First-principles data

Formula; System; Functional; Remark; (+1/-1) thermodynamic transition level above the valence band edge [eV]
α-quartz SiO₂; (Al_Si–V_O) defect complex, lowest formation energy configuration for each q; DFT-HSE06; "its two charges lie on unlike sites or axes; not checked against measurements"; 3.93